{"formula": "ordered W0.875Mo0.125Se2", "sg": "P-6m2, hexagonal", "xc": "r2SCAN+rVV10", "mean atomic volume [Å3/atom]": 21}
{"formula": "FeGa2Al6", "sg": "P-62m", "xc": "r²SCAN", "calculated bandgap energy [eV]": 0.0}
{"formula": "Pb2O3", "sg": "P21/c", "case": "(100) surface", "xc": "band alignment in G0W0 (on r2SCAN's bands)", "IP (G0W0) [eV]": 6.34, "electron affinity χ of the lowest-energy surface from G_0W_0 [eV]": 4.10}
{"formula": "CaLaFeSnO6", "sg": "Pc, monoclinic", "xc": "r2SCAN+U", "bulk modulus [GPa]": 171}
{"formula": "CuZn2(AsO4)2", "sg": "P-1, triclinic", "xc": "HSE", "calculated bandgap energy [eV]": 4.1}
{"formula": "K6HgS4", "sg": "P63mc", "xc": "r²SCAN", "high-frequency dielectric constant ε∞ (r2SCAN)": 3.56}
{"formula": "β-Mn-type Mo3Al2C", "xc": "r2SCAN+rVV10", "mean atomic volume [Å3/atom]": 13}
{"formula": "TmAsS", "sg": "Pnma, orthorhombic", "xc": "r²SCAN", "density [g/cc]": 7.67, "E_compound − E_competing phases [meV atom⁻¹]": -40, "DOS at the Fermi level [per eV per atom]": 0.01}